{"compound": "tetragonal Zn-Ag-Cu compound Zn₃AgCu₂", "space_group": "P4/mmm, tetragonal", "method": "r2SCAN meta-GGA", "density [g/cm3]": 8.851, "nearest-neighbor distance averaged over all atoms [Å]": 2.575, "a [Å]": 2.836, "lattice constant c [Å]": 10.06, "first-shell ⟨d⟩ at the Zn site [Å]": 2.697}
{"compound": "tetragonal Pb₄MgS₃Se₂", "space_group": "I4mm, tetragonal", "method": "r2SCAN meta-GGA", "density [g/cm3]": 6.971, "nearest-neighbor distance averaged over all atoms [Å]": 2.770, "a [Å]": 4.215, "lattice constant c [Å]": 29.69, "Mg-site bond length averaged over the 6 nearest neighbours [Å]": 2.863}
{"compound": "tetragonal Ba₂SbH", "space_group": "P4/nmm, tetragonal", "method": "DFT (PBEsol)", "density [g/cm3]": 5.359, "nearest-neighbor distance averaged over all atoms [Å]": 2.829, "a [Å]": 5.066, "lattice constant c [Å]": 9.597, "first-shell ⟨d⟩ at the Ba site [Å]": 2.652}
{"compound": "BAl3P3As", "space_group": "Pm", "method": "HSE06 hybrid DFT", "density [g/cm3]": 2.885, "nearest-neighbor distance averaged over all atoms [Å]": 2.197, "a [Å]": 6.197, "b [Å]": 3.702, "lattice constant c [Å]": 6.514, "angle between the a and c axes of the conventional cell [degrees]": 90.02}
{"compound": "B2 RuAl", "space_group": "Pm3̄m, cubic", "system": "(110)-plane biaxial strain: +1%", "method": "r2SCAN meta-GGA", "density [g/cm3]": 7.918, "nearest-neighbor distance averaged over all atoms [Å]": 2.579, "shortest center-to-vertex distance in the Al coordination polyhedron [Å]": 2.579, "longest Al–neighbour distance in the first coordination sphere [Å]": 2.608, "ε_zz (z normal to the (110) plane) [%]": -0.695, "lab value": "unstrained RuAl (CsCl type (B2), Pm-3m): density 7.87 g/cm³ (theoretical density)"}
{"compound": "orthorhombic V-Mn-Zn-Cd compound V₃Mn₆Zn₂Cd", "space_group": "Cmmm, orthorhombic", "method": "r2SCAN meta-GGA", "remark": "doubtful", "density [g/cm3]": 6.819, "nearest-neighbor distance averaged over all atoms [Å]": 2.619, "a [Å]": 4.419, "b [Å]": 13.26, "lattice constant c [Å]": 6.031, "average distance d_avg from Zn to the 14 nearest atoms [Å]": 2.874}
{"compound": "trigonal ordered Ba₀.₅Ca₀.₅ZnCd", "space_group": "P3̄m1, trigonal", "method": "r2SCAN meta-GGA", "density [g/cm3]": 5.404, "nearest-neighbor distance averaged over all atoms [Å]": 3.005, "a [Å]": 4.809, "lattice constant c [Å]": 8.177, "Cd-site bond length averaged over the 3 nearest neighbours [Å]": 2.777}
{"compound": "tetragonal barium copper tin germanide (BaCuSnGe₂)", "space_group": "I4mm, tetragonal", "method": "r2SCAN meta-GGA", "density [g/cm3]": 6.641, "nearest-neighbor distance averaged over all atoms [Å]": 2.761, "a [Å]": 4.714, "lattice constant c [Å]": 10.46, "⟨d_NN⟩ for Sn [Å]": 2.709, "⟨d_NN⟩ for Ge [Å]": 2.546}
{"compound": "cubic Sr-Cu-Ag compound SrCu₄Ag", "space_group": "F4̄3m, cubic", "method": "r2SCAN meta-GGA", "density [g/cm3]": 7.779, "nearest-neighbor distance averaged over all atoms [Å]": 2.693, "a [Å]": 7.268, "Cu-site bond length averaged over the 6 nearest neighbours [Å]": 2.570}
{"compound": "NaLiZnS2", "space_group": "P3m1", "method": "DFT (PBEsol)", "density [g/cm3]": 2.954, "nearest-neighbor distance averaged over all atoms [Å]": 2.429, "average distance d_avg from S to the 4 nearest atoms [Å]": 2.383, "lab value": "NaLiZnS2 (P-3m1): density 2.885 g/cm³ (calculated from X-ray cell)"}
{"compound": "SrCd4Se2S3", "space_group": "Immm", "method": "r2SCAN meta-GGA", "density [g/cm3]": 5.771, "nearest-neighbor distance averaged over all atoms [Å]": 2.769, "a [Å]": 4.002, "b [Å]": 5.696, "lattice constant c [Å]": 19.98, "Cd-site bond length averaged over the 6 nearest neighbours [Å]": 2.806}
{"compound": "Mg5CdS6", "space_group": "Cm", "method": "HSE06 hybrid DFT", "density [g/cm3]": 2.550, "nearest-neighbor distance averaged over all atoms [Å]": 2.456, "a [Å]": 6.978, "b [Å]": 12.09, "lattice constant c [Å]": 6.979, "angle between the a and c axes of the conventional cell [degrees]": 109.5}
{"compound": "tetragonal Pd-Cu-Zn compound Pd₂CuZn", "space_group": "P4mm, tetragonal", "method": "DFT (PBEsol)", "density [g/cm3]": 10.62, "nearest-neighbor distance averaged over all atoms [Å]": 2.529, "a [Å]": 2.888, "lattice constant c [Å]": 6.406, "Pd-site bond length averaged over the 12 nearest neighbours [Å]": 2.741}
{"compound": "monoclinic Na₂ScAsS₄", "space_group": "P2/m, monoclinic", "method": "r2SCAN meta-GGA", "density [g/cm3]": 3.035, "nearest-neighbor distance averaged over all atoms [Å]": 2.658, "a [Å]": 6.541, "b [Å]": 3.751, "lattice constant c [Å]": 6.904, "angle between the a and c axes of the conventional cell [degrees]": 108.2}
{"compound": "In2Al2AsSb3", "space_group": "Pmm2", "method": "r2SCAN meta-GGA", "density [g/cm3]": 4.941, "nearest-neighbor distance averaged over all atoms [Å]": 2.657, "a [Å]": 4.401, "b [Å]": 4.424, "lattice constant c [Å]": 12.49, "Al-site bond length averaged over the 4 nearest neighbours [Å]": 2.641}
{"compound": "orthorhombic La-Y-Co compound LaYCo₂", "space_group": "Amm2, orthorhombic", "method": "r2SCAN meta-GGA", "density [g/cm3]": 6.490, "nearest-neighbor distance averaged over all atoms [Å]": 2.624, "average distance d_avg from La to the 6 nearest atoms [Å]": 2.955, "average distance d_avg from Y to the 6 nearest atoms [Å]": 2.954}
{"compound": "Ti4Ni4In2SbP", "space_group": "I-4", "method": "HSE06 hybrid DFT", "density [g/cm3]": 6.957, "nearest-neighbor distance averaged over all atoms [Å]": 2.422, "a [Å]": 5.779, "lattice constant c [Å]": 11.56, "P-site bond length averaged over the 4 nearest neighbours [Å]": 2.328}
{"compound": "tetragonal ordered PdGe₀.₄Si₀.₆", "space_group": "P4/mmm, tetragonal", "method": "r2SCAN meta-GGA", "density [g/cm3]": 8.454, "nearest-neighbor distance averaged over all atoms [Å]": 2.608, "a [Å]": 2.960, "lattice constant c [Å]": 17.08, "first-shell ⟨d⟩ at the Pd site [Å]": 2.873}
{"compound": "monoclinic ordered SrCaMgSb₀.₅As₀.₅P", "space_group": "Cm, monoclinic", "method": "HSE06 hybrid DFT", "density [g/cm3]": 3.491, "nearest-neighbor distance averaged over all atoms [Å]": 2.831, "a [Å]": 17.37, "b [Å]": 4.412, "lattice constant c [Å]": 6.985, "angle between the a and c axes of the conventional cell [degrees]": 90.25}
{"compound": "rhombohedral barium silver arsenide (BaAg₄As₂)", "space_group": "R3̄m, rhombohedral", "method": "r2SCAN meta-GGA", "density [g/cm3]": 7.687, "nearest-neighbor distance averaged over all atoms [Å]": 2.784, "a [Å]": 4.611, "lattice constant c [Å]": 25.29, "first-shell ⟨d⟩ at the Ag site [Å]": 3.044}
{"compound": "orthorhombic Ru-Co-Ni compound Ru₃CoNi₂", "space_group": "Pmmm, orthorhombic", "method": "DFT (PBEsol)", "density [g/cm3]": 11.16, "nearest-neighbor distance averaged over all atoms [Å]": 2.554, "a [Å]": 2.567, "b [Å]": 3.611, "lattice constant c [Å]": 7.694, "Ru-site bond length averaged over the 12 nearest neighbours [Å]": 2.562}
{"compound": "V4Mn5Os", "space_group": "Cmmm", "method": "r2SCAN meta-GGA", "remark": "doubtful", "density [g/cm3]": 8.015, "nearest-neighbor distance averaged over all atoms [Å]": 2.568, "a [Å]": 4.307, "b [Å]": 14.94, "lattice constant c [Å]": 4.306, "average distance d_avg from Mn to the 8 nearest atoms [Å]": 2.646}
{"compound": "tetragonal titanium zinc germanide (Ti₃Zn₂Ge)", "space_group": "P4/mmm, tetragonal", "method": "r2SCAN meta-GGA", "density [g/cm3]": 6.251, "nearest-neighbor distance averaged over all atoms [Å]": 2.785, "a [Å]": 2.794, "lattice constant c [Å]": 11.81, "Ge-site bond length averaged over the 12 nearest neighbours [Å]": 2.782}
{"compound": "tetragonal beryllium magnesium selenide (BeMgSe₂)", "space_group": "P4̄m2, tetragonal", "method": "r2SCAN meta-GGA", "density [g/cm3]": 3.697, "nearest-neighbor distance averaged over all atoms [Å]": 2.352, "a [Å]": 3.871, "lattice constant c [Å]": 5.732, "Mg-site bond length averaged over the 4 nearest neighbours [Å]": 2.538}